Calculated properties

[HSE06-D3(BJ)//r2SCAN+rVV10] amorphous Al₂O₃ surface with an F coverage of 7.2 nm⁻², ligand transfer F* + B(CH3)3 → CH3* + BF(CH3)2, which hands CH3 to a top Al atom (originally bonded to 2 O and 2 F), 1.11 nm² cell (remark: not checked against measurements; one patch of a glass that a learned potential made; the surface is metastable, as it has a lower form): adsorption energy before reaction (negative if bound) = -0.49 eV, reaction energy ΔE = E(separated products) − E(separated reactants) = 0.20 eV, ΔE_rxn (separated reactants → adsorbed products, before desorption) = -0.01 eV, desorption energy of the volatile product = 0.21 eV
[RPBE//r2SCAN+rVV10] OH- and H-capped Si₀.₅Ge₀.₅(100) (each dimer's Si bearing OH, its Ge bearing H, on alternate sides of the row), etch step (*GeH)(*Si)2Si(OH) + HF(g) → (*GeH)(*Si)SiF(OH) + *SiH (HF breaking the Si-Si back bond), at a site where one Si atom starts bonded to O at 1.66, Si at 2.35, Si at 2.37, Ge at 2.47 Å, 1.22 nm² cell (remark: not checked against measurements; one random arrangement of the alloy): adsorption energy before reaction (negative if bound) = -0.30 eV, energy of the product relative to the separated reactants = -0.46 eV
[HSE06-D3(BJ)//r2SCAN+rVV10] hydrogen-terminated AlN(0001̄) surface, reaction Mg(C5H5)2(g) + H* → MgC5H5* + C5H6(g) (exchange with a surface group; the molecule's C atom bonds to the surface group's H atom, and the rest of the molecule stays on the surface) at a surface N atom, H on three top atoms in four, 1.00 nm² cell (remark: not checked against measurements): adsorption energy before reaction (negative if bound) = -1.32 eV, ΔE_rxn from the separated reactants to the adsorbed products, prior to desorption = -1.03 eV, desorption energy of the gas-phase product = 0.75 eV
[r2SCAN+rVV10] (110)-oriented silicon in which every top surface atom carries one H atom, etch step (*Si)(*SiH)2Si(NH2) + HCl(g) → (*Si)(*SiH)SiCl(NH2) + *SiH2 (HCl breaking the Si-Si chain bond), 1.25 nm² cell (remark: not checked against measurements): reactant adsorption energy (negative if bound) = -0.42 eV, energy change on forming the product from the separated reactants = 0.77 eV, E(product) − E(separated reactants) at the best site found = 0.49 eV
[rev-vdW-DF2//r2SCAN+rVV10] α-cristobalite SiO2(101) with 4.9 single silanols per nm², reaction O-SiH2I* + N2O → O-SiHI(OH)* + N2 (oxidant's insertion; following O-H* + SiH2I2 → O-SiH2I* + HI; the grafted Si is bonded to one O of the surface), 1.63 nm² cell (remark: not checked against measurements): reactant adsorption energy (negative if bound) = -0.27 eV, reaction energy after byproduct desorption, relative to the separated reactants = -3.84 eV, energy of reaction ΔE_r at the most favourable site studied (reactants and products both separated) = -3.95 eV, energy of the adsorbed products relative to the separated reactants, prior to desorption = -3.96 eV, E_des of the gas-phase product = 0.12 eV
[RPBE//r2SCAN+rVV10] Ge(100)-(2×1):Cl with one Cl per dimer atom, etch step (*Ge)2GeCl2 + HF(g) → (*Ge)GeCl2F + *GeH (HF breaking the Ge-Ge back bond; once the site has reacted with 1 Cl2), 1.28 nm² cell (remark: not checked against measurements; includes the strain of a crowded layer): reactant adsorption energy (negative if bound) = 0.19 eV, energy change on forming the product from the separated reactants = -0.14 eV
[rev-vdW-DF2//r2SCAN+rVV10] NH₂/NH-terminated β-Si₃N₄(0001) (6.0 NH₂/nm², 6.0 NH/nm²), etch step (*N)2(*NH)TiF + HF(g) → (*N)2TiF2···*NH2 (HF adding across the Ti-N back bond (to *NH); Ti in place of the reacting Si atom), 1.50 nm² cell (remark: not checked against measurements): reactant adsorption energy (negative if bound) = -0.70 eV, energy change on forming the product from the separated reactants = -0.88 eV
[rev-vdW-DF2//r2SCAN+rVV10] (0001) surface of LaF₃, ligand transfer F* + SiF2Cl2 → Cl* + SiF3Cl, which hands Cl to a top La atom (originally bonded to 9 F), 1.33 nm² cell (remark: not checked against measurements): adsorption energy before reaction (negative if bound) = -0.63 eV
[HSE06-D3(BJ)//r2SCAN+rVV10] H-covered InN(0001)-2×2 with N adatoms, reaction Ga(CH3)3(g) + H* → Ga(CH3)2* + CH4(g) (exchange with a surface group; the molecule's C atom bonds to the surface group's H atom, and the rest of the molecule stays on the surface) at a surface N adatom, 1.30 nm² cell (remark: not checked against measurements): adsorption energy before reaction (negative if bound) = -0.94 eV, net reaction energy including product desorption, from separated reactants to separated products = -0.98 eV, ΔE_rxn from the separated reactants to the adsorbed products, prior to desorption = -1.26 eV, desorption energy of the gas-phase product = 0.28 eV
[r2SCAN+rVV10] hydroxylated ZnO (wurtzite) (0001), 5.6 bridging OH/nm^2, reaction O-InCl2* + H2O → O-InCl(OH)* + HCl (co-reactant's ligand exchange; following O-H* + InCl3 → O-InCl2* + HCl; the grafted In is bonded to one O and one OH of the surface), 1.08 nm² cell (remark: not checked against measurements; the polar slab has an unscreened field): adsorption energy before reaction (negative if bound) = -1.31 eV, net reaction energy including product desorption, from separated reactants to separated products = 0.77 eV, energy of reaction from isolated reactants to isolated products, at the best site identified = 0.71 eV
[r2SCAN+rVV10] clean (110) face of GaAs, reaction Ga(C2H5)3(g) → Ga(C2H5)2* + C2H5* (dissociative adsorption; Ga(C2H5)2 goes to the As atom and C2H5 to the Ga atom) at two top atoms that face each other across a trough (bare Ga and bare As), 1.35 nm² cell (remark: not checked against measurements): adsorption energy before reaction (negative if bound) = -1.33 eV, E(product) − E(separated reactants) = -1.51 eV
[HSE06-D3(BJ)//r2SCAN+rVV10] bare In0.5Ga0.5As(110), etch step HCl(g) → Cl (on 1 In) + H (on 1 As) (HCl splitting its H-Cl bond, starting over In and As), 1.46 nm² cell (remark: not checked against measurements; the alloy is an ordered stand-in): reactant adsorption energy (negative if bound) = -0.54 eV, energy change on forming the product from the separated reactants = -1.15 eV, reaction energy of the same dissociation, from separated reactants to the lowest product found (bonding may differ from the equation) = -1.28 eV
[RPBE//r2SCAN+rVV10] hydroxylated β-Ga₂O₃(010) with a terminal-OH coverage of 5.8 per nm² and a bridging-OH coverage of 5.8 per nm², reaction O-Sn(tBu)(NMe2)2* + H2O → O-Sn(tBu)(NMe2)(OH)* + HNMe2 (co-reactant's ligand exchange; following O-H* + Sn(tBu)(NMe2)3 → O-Sn(tBu)(NMe2)2* + HNMe2; the grafted Sn is bonded to one O and one OH of the surface), 1.37 nm² cell (remark: not checked against measurements): adsorption energy before reaction (negative if bound) = -0.03 eV, net reaction energy including product desorption, from separated reactants to separated products = -0.72 eV, energy of reaction from isolated reactants to isolated products, at the best site identified = -1.34 eV, ΔE_rxn from the separated reactants to the adsorbed products, prior to desorption = -0.25 eV, desorption energy of the gas-phase product = -0.47 eV
[r2SCAN+rVV10] fluorinated (1̄11) facet of m-ZrO₂ carrying 18.0 F per square nanometre, ligand transfer F* + SiHCl(CH3)2 → H* + SiFCl(CH3)2, which hands H to a top Zr atom (originally bonded to 5 F and 3 O), 1.33 nm² cell (remark: not checked against measurements; the starting site has a lower form; the surface is metastable, as it has a lower form): adsorption energy before reaction (negative if bound) = -0.63 eV, ΔE_rxn (separated reactants → adsorbed products, before desorption) = 0.15 eV, E_rxn for the most stable form of the surface found, isolated reactants to isolated products = 0.46 eV
[rev-vdW-DF2//r2SCAN+rVV10] monolayer MoS2, with one top S in 16 missing, etch step ClF3(g) → ClF2 (near the surface, with no covalent bond to it) + F (on 3 Mo), where the ClF2 is held as an anion (ClF3 breaking its Cl-F bond), 1.40 nm² cell (remark: not checked against measurements): reactant adsorption energy (negative if bound) = -0.46 eV, energy change on forming the product from the separated reactants = -3.94 eV
[HSE06-D3(BJ)//r2SCAN+rVV10] bare bixbyite In2O3(111), ligand transfer O* + CF4 → O-CF3* + F*, which hands F to a top In atom (originally bonded to 5 O), 1.78 nm² cell (remark: not checked against measurements): adsorption energy before reaction (negative if bound) = -0.24 eV
[r2SCAN+rVV10] clean m-HfO₂(1̄11), ligand transfer O* + CH3COCl → O-CO(CH3)* + Cl*, which hands Cl to a top Hf atom (originally bonded to 6 O), 1.31 nm² cell (remark: not checked against measurements): adsorption energy before reaction (negative if bound) = -1.17 eV, energy of the product relative to the separated reactants = -2.99 eV
[RPBE//r2SCAN+rVV10] α-AlF3(01-12) at its sixfold site, ligand transfer F* + SiCl(CH3)3 → Cl* + SiF(CH3)3, which hands Cl to a top Al atom (originally bonded to 6 F), 1.92 nm² cell (remark: not checked against measurements): adsorption energy before reaction (negative if bound) = -0.04 eV, ΔE_rxn (separated reactants → adsorbed products, before desorption) = 0.75 eV, E_rxn for the most stable form of the surface found, isolated reactants to isolated products = 0.07 eV
[HSE06-D3(BJ)//r2SCAN+rVV10] 2×2-reconstructed GaN(0001) surface with N adatoms and H coverage, reaction Mg(C5H5)2(g) + H* → MgC5H5* + C5H6(g) (exchange with a surface group; the molecule's C atom bonds to the surface group's H atom, and the rest of the molecule stays on the surface) at a surface N adatom, 1.05 nm² cell (remark: not checked against measurements; a bond of the adsorbed molecule has already changed): adsorption energy before reaction (negative if bound) = -1.26 eV
[HSE06-D3(BJ)//r2SCAN+rVV10] amorphous AlOF, ligand transfer F* + Zn(C2H5)2 → C2H5* + ZnF(C2H5), which hands C2H5 to a top Al atom (originally bonded to 4 F and 2 O), 1.39 nm² cell (remark: not checked against measurements; one site of one small amorphous model; the starting site has a lower form): adsorption energy before reaction (negative if bound) = -0.74 eV, ΔE_rxn (separated reactants → adsorbed products, before desorption) = -0.13 eV, E_rxn for the most stable form of the surface found, isolated reactants to isolated products = 0.96 eV
[r2SCAN+rVV10] otherwise H-covered 3C-SiC(001)-2×1, reaction GeH4(g) → GeH3* + H* (dissociative adsorption) at the two atoms of one dimer (bare Si and bare Si), 1.52 nm² cell (remark: not checked against measurements): adsorption energy before reaction (negative if bound) = -0.53 eV, E(product) − E(separated reactants) = -3.22 eV
[r2SCAN+rVV10] fluorinated anatase TiO₂(101) with 5.2 terminal and 5.2 bridging F per nm², etch step *TiF + HCl(g) → *TiF-Cl + H (on 1 O), where Cl is shared with Ti (HCl splitting its H-Cl bond), at a site with one Ti that starts bonded to O at 1.86, O at 1.93, O at 1.93, O at 1.96, O at 2.00 and F at 1.98 Å, 1.16 nm² cell (remark: not checked against measurements): reactant adsorption energy (negative if bound) = -0.22 eV, energy change on forming the product from the separated reactants = 1.03 eV
[rev-vdW-DF2//r2SCAN+rVV10] pristine GaSb(110) surface, etch step *Ga + *SbH2 + HF(g) → *Ga-F + SbH3(g) (HF turning SbH2 into SbH3; once the site has reacted with 2 HF), 1.58 nm² cell (remark: not checked against measurements; the reference surface relaxed to a lower form): adsorption energy before reaction (negative if bound) = -0.47 eV, reaction energy ΔE = E(separated products) − E(separated reactants) = 0.90 eV, ΔE_rxn (separated reactants → adsorbed products, before desorption) = 0.25 eV
[ωB97M-V//r2SCAN+rVV10] clean TiO₂-terminated (001) surface of tetragonal SrTiO₃, etch step *TiF3 + HF(g) → *TiF3-F + H (on 1 O), where F is shared with Ti, Sr and Sr (HF splitting its H-F bond; once the site has reacted with 3 HF), 1.21 nm² cell (remark: not checked against measurements): adsorption energy before reaction (negative if bound) = -0.93 eV